DFT results

When a LaZn(110)/rock-salt NbN(100) junction is calculated with r²SCAN+rVV10, the work of separation is 1.99 J/m², the shortest distance across is 2.19 Å and the contact potential is -0.01 eV.
We ran r²SCAN+rVV10 on an AlAs(110)/ZnCN₂(110) junction and found that its work of separation is 0.76 J/m², its shortest distance across is 1.91 Å and its interface dipole is 0.11 eV.
We ran r²SCAN+rVV10 on a RuAl(100)/ZnSiAs₂(100) junction (remark: this method failed a lab check: work of separation) and found that its work of separation is 4.05 J/m².
When a Rh(110)/ZrGeTe₄(010) junction is calculated with r²SCAN+rVV10 (remark: this method failed a lab check: work of separation), the work of separation is 1.92 J/m².
We ran r²SCAN+rVV10 on Ag(111) on CaO(001) (rock salt structure) (remark: this method failed a lab check: a work of adhesion's change between two substrates) and found that its work of separation is 0.74 J/m², its work of adhesion (at most twice the metal's surface energy) is 0.74 J/m² and its contact angle is 114 degrees.
When the Nb(110)–HfSi(210) (FeB structure) interface is calculated with r²SCAN+rVV10 (remark: this method failed its lab check), the work of separation is 3.87 J/m², the work of adhesion (at most twice the metal's surface energy) is 3.87 J/m² and the contact angle is 56 degrees.
We ran r²SCAN+rVV10 on Au(111) on HfO2(210) (polar orthorhombic hafnia structure) (remark: this method failed a lab check: a work of adhesion's change between two substrates) and found that its work of separation is 0.95 J/m², its work of adhesion (at most twice the metal's surface energy) is 0.95 J/m² and its contact angle is 103 degrees.
We ran r²SCAN+rVV10 on a fcc Co(100)/ScAs(100) junction and found that its work of separation is 2.28 J/m², its shortest distance across is 2.45 Å and its contact potential is 0.16 eV.
We ran r²SCAN+rVV10 on a Sb(0001)/VIr₃(110) junction and found that its work of separation is 3.25 J/m², its shortest distance across is 2.66 Å and its contact potential is -0.43 eV.
We ran r²SCAN+rVV10 on a ZnSe(110)/AlInP₂(100) [zincblende (110)] junction, lattice match 3 and found that its work of separation is 0.66 J/m², its shortest distance across is 2.31 Å and its interface dipole is -0.21 eV.
When P-4m2 Ga2AsP(001) [zincblende (100)] on C2/m As2Te3(001) is calculated with r²SCAN+rVV10, the work of separation is 0.68 J/m², the shortest distance across is 2.42 Å and the interface dipole is 0.17 eV.
When a LiPb(01-12)/AuSn₄(110) junction is calculated with r²SCAN+rVV10, the work of separation is 0.98 J/m², the shortest distance across is 2.66 Å and the contact potential is -0.69 eV.
We ran r²SCAN+rVV10 on Cmcm TaB(010) on Fm-3m ZrB12(100) and found that its work of separation is 4.92 J/m², its shortest distance across is 1.88 Å and its contact potential is -0.99 eV.
We ran r²SCAN+rVV10 on Fm-3m Pd(111) on R-3m RbErS2(10-14) (remark: this method failed a lab check: work of separation) and found that its work of separation is 1.44 J/m².
When the Mo(110)–ZrO2-terminated BaZrO₃(001) (cubic perovskite structure) interface is calculated with r²SCAN+rVV10 (remark: this method failed a lab check: a work of adhesion's change between two substrates), the work of separation is 1.63 J/m², the work of adhesion (at most twice the metal's surface energy) is 1.63 J/m² and the contact angle is 121 degrees.
When a TiSi₂(010) (Cmcm)/TaSi₂(10-11) junction is calculated with r²SCAN+rVV10, the work of separation is 3.33 J/m², the shortest distance across is 2.36 Å and the contact potential is -0.38 eV.
We ran r²SCAN+rVV10 on a Pd₇Se₂(001)/orthorhombic CaSnO₃(010) junction (remark: this method failed a lab check: work of separation) and found that its work of separation is 1.57 J/m².
We ran r²SCAN+rVV10 on an AlSb(100)/BaHCl(001) junction and found that its work of separation is 0.51 J/m², its shortest distance across is 2.41 Å and its interface dipole is 1.24 eV.
We ran r²SCAN+rVV10 on a Sn(110)/TiSi₂(001) (Fddd) junction and found that its work of separation is 1.65 J/m², its shortest distance across is 2.66 Å and its contact potential is 0.87 eV.
When a TbN(100)/Ga₇Te₁₀(01-12) junction is calculated with r²SCAN+rVV10, the work of separation is 0.95 J/m², the shortest distance across is 1.89 Å and the interface dipole is -2.13 eV.
When P-4m2 InGaSb2(100) [zincblende (110)] on Pnma MoO3(100) is calculated with r²SCAN+rVV10, the work of separation is 0.36 J/m², the shortest distance across is 1.85 Å and the interface dipole is -2.44 eV.
When a MoC(10-10)/hexagonal CdSe(11-20) junction is calculated with r²SCAN+rVV10 (remark: this method failed a lab check: work of separation), the work of separation is 0.95 J/m².
We ran r²SCAN+rVV10 on R-3m Ti8C5(0001) on P63/mmc WB2(0001) and found that its work of separation is 7.39 J/m², its shortest distance across is 2.35 Å and its contact potential is -1.62 eV.
When a CrB(010)/WB₂(10-12) junction is calculated with r²SCAN+rVV10, the work of separation is 4.66 J/m², the shortest distance across is 2.10 Å and the contact potential is -0.69 eV.